{"formula": "MgIrNiGa", "sg": "F-43m", "xc": "DFT (LDA)", "remark": "without LO-TO splitting", "ω_max(Γ) [cm^-1]": 345}
{"formula": "Co6PdPt5", "sg": "Immm, no. 71", "case": "under biaxial strain of +2.4% in the (001) plane, other dimensions fixed", "xc": "DFT-r2SCAN", "magnetization M [μ_B/atom]": 1.24}
{"formula": "CuAgBiF8", "sg": "Cm", "case": "-1.5% uniaxial strain along [100]", "xc": "DFT-PBEsol", "D(E) averaged from about 0.4 eV below to about 0.4 eV above E_F [states/eV per atom]": 0.367, "spin polarization P close to the Fermi level [%]": -11.03, "maximum spin magnetic moment on a single atom [μ_B]": 0.654, "energy relative to the unstrained structure [meV per atom]": 0.606, "tension-positive uniaxial stress [GPa]": -0.426}
{"formula": "Rb2SnCl6", "sg": "Fm-3m", "case": "on the lattice of K2SnCl6", "xc": "DFT-r2SCAN", "CBM effective mass [m0]": 0.48}